First-principles data

Crystal, System, Functional, Remark, Result
"aqueous cleavage of the Sn-O bond of Sn(OH)3-OZn(OH)(H2O)2 (a cluster model of an oxide of In, Ga, Zn or Sn, such as IGZO or ITO) by H2O2 (keeping its O-O bond)", "3 further explicit waters, etchant at 1 mol/L, a path on which the metal first binds the new group", r2SCAN-D4/SMD//B3LYP-D4, "this method missed its lab check; includes the metal's uptake of water; the metal may hold too few waters; forms with a further bridge, which can be much lower, were left out", "Gibbs free energy of association of the separated reactants into the reactant complex at 25 °C -115.7 kJ/mol; activation free energy from the separated reactants to the first transition state (Sn–O bond formation) at 25 °C -71.0 kJ/mol; free-energy difference at 25 °C (first intermediate, with the bond intact and a non-water entering group attached to the metal, minus separated reactants) -102.0 kJ/mol; Gibbs free energy change from the isolated reactants to the second transition state (involving 2 H transfers) at 25 °C -91.9 kJ/mol; second-intermediate free energy referenced to the free reactants (bond not yet broken, entering group other than water bonded to the metal, 25 °C) -117.0 kJ/mol; relative Gibbs energy of TS3 (Sn-O scission, 25 °C, separated reactants = 0) -68.4 kJ/mol"
the aqueous oxidation of the Ge-Si bond of Ge(OH)3-SiH3 (a cluster model of SiGe) by H2O2 with NH3, "3 further explicit waters, etchant at 1 mol/L, its parts already together, multistep oxidation", ωB97M-V/C-PCM//B3LYP-D4, this method missed its lab check, "Gibbs free energy of association of the separated reactants into the reactant complex at 25 °C 19.2 kJ/mol; activation free energy from the separated reactants to the first transition state (Si–O bond formation) at 25 °C 38.7 kJ/mol; Gibbs free energy of the first intermediate (bond intact) relative to the separated reactants at 25 °C 23.1 kJ/mol; Gibbs free energy of the second intermediate (bond cleaved, nothing in its place) relative to the separated reactants at 25 °C -35.7 kJ/mol; Gibbs energy of the third transition state relative to the separated reactants (Ge-O forms, O-O breaks and 2 H transfers, 25 °C) 30.5 kJ/mol; Gibbs free energy of the product complex relative to the separated reactants at 25 °C -439.2 kJ/mol"
water attack on cluster-modeled InN (In(OH)F(H2O)-NHIn(OH)2(H2O)) with In-N bond rupture in aqueous solution, "3 further explicit waters, in pure water, hydrolysis", ωB97M-V/C-PCM//B3LYP-D4, "this method missed its lab check; includes the metal's uptake of water; the metal may hold too few waters; forms with a further bridge, which can be much lower, were left out", "Gibbs free energy of association of the separated reactants into the reactant complex at 25 °C -68.4 kJ/mol; free-energy level of the transition state relative to the separated reactants, In-N bond scission with H transfer, 25 °C -2.3 kJ/mol"
rupture of the silicon–oxygen bond of the low-k organosilicate model compound Si(CH3)2(OH)-OSi(OH)3 by the HF2⁻ anion in an aqueous medium, "3 further explicit waters, etchant at 1 mol/L, associative path", r2SCAN-D4/SMD//B3LYP-D4, this method missed its lab check, "Gibbs free energy of association of the separated reactants into the reactant complex at 25 °C -8.2 kJ/mol; activation free energy from the separated reactants to the first transition state (Si–F bond formation) at 25 °C 56.8 kJ/mol; ΔGIM relative to the sum of the isolated reactants (adduct intermediate, T = 25 °C) 46.4 kJ/mol; Gibbs free energy of the product complex relative to the separated reactants at 25 °C -4.9 kJ/mol"
aqueous cleavage of the Si-N bond of Si(SiH3)2(NH2)-NHSiH3 (a cluster model of silicon-rich nitride) by HF with H3O⁺, "3 further explicit waters, etchant at 1 mol/L, its parts already together, associative path", ωB97M-V/SMD//B3LYP-D4, this method missed its lab check, "Gibbs free energy of association of the separated reactants into the reactant complex at 25 °C -25.5 kJ/mol; G(TS1) − ΣG(isolated reactants) at 25 °C (Si–F bond formation and 2 H transfers) -15.7 kJ/mol; free energy of intermediate 1 (adduct) at 25 °C with respect to the separated reactants -45.5 kJ/mol; Gibbs energy ΔG of transition state 2 (transfer of hydrogen) relative to the infinitely separated reactants at 25 °C -41.4 kJ/mol; G(INT2, adduct) − G(separated reactants) at 25 °C -59.2 kJ/mol; Gibbs free energy of the product complex relative to the separated reactants at 25 °C -96.0 kJ/mol"